crystal & system & functional & remark & result \\
\hline
SiH2I2(ads) → SiH2I(ads) + I(ads) on the Mo(110) surface & - & harmonic transition-state theory on optB88-vdW//rev-vdW-DF2 & the same calculation in rev-vdW-DF2 missed its lab check on barriers; it probably has a faster way to split; no saddle, as the path falls straight to the products; a reactant or product has no intact minimum; further bonds break past the saddle & log10 of the backward rate constant in s⁻¹ (300 °C, per site at unit coverages) 8.6 \\
reaction Ru(EtCp)(dmpd)* → Ru(dmpd)* + (EtCp)* on Ru(0001) & dmpd: 2,4-dimethylpentadienyl & harmonic transition-state theory on RPBE//rev-vdW-DF2 & a lower path, on which other bonds change too, may exist; DFT didn't follow the whole path; the saddle is mainly another motion than the bond's breaking & log10 of the backward rate constant in s⁻¹ (300 °C, per site at unit coverages) -9.0; log10 of the reaction probability per collision from the gas (300 °C) -20.1 \\